Simulation summary

Compound	Space group	Case	Functional	Specific surface energy [J/m^2]
(10-10)-oriented hexagonal CaCuSn surface	P-62m	19.1 Å slab	PBEsol	1.00